Calculated properties

Crystal, Space group, Case, Theory, Remark, Ionisation energy [eV]
Li4SeO5, "C2/c, monoclinic", "(0 0 1) facet, 15.5 Å film", DFT-LDA, -, 5.7
ordered W0.4Mo0.6Se2, -, "S at the Se position (site 2 of 5) in a sheet, 1 in 20", DFT (PBEsol), doubtful, 5.3
WSTe, "Imm2, orthorhombic", "2D slab, 2 layers", r2SCAN meta-GGA, -, 4.9
ordered Cd0.5Zn0.5S, "Cm, monoclinic", "(0 1 0) facet, 9.8 Å film", PBEsol+D3, -, 6.0
InAsF6, "R-3, rhombohedral", "(11-20) facet, 11.4 Å film", HISS+SOC, -, 8.5
PbO, "P63mc, hexagonal", "2D slab, 1 layer", vdW-DF-cx, -, 4.5
Zn3SeTe2, "Cc, monoclinic", "(0 1 0) facet, 6.3 Å film", GAM, -, 5.2
LiTiSi2O6, C2/c, "(001) surface, 7.4 Å film", HSE12, -, 5.7
In5GaP6, C2, "(100) surface, 18.5 Å film", MS0, -, 5.4
ordered Cd0.8Zn0.2Se, "R3m, rhombohedral", "(11-20) facet, 6.3 Å film", DFT-LDA, -, 5.8
BaSe2S, "P-421m, tetragonal", "(1 0 0) facet, 10.6 Å film", DFT (PBEsol), -, 5.0
SnSeTe, C2/m, "(110) surface, 3.8 Å film", HSE12s+SOC, doubtful: this k-mesh is coarse for a metal, 6.2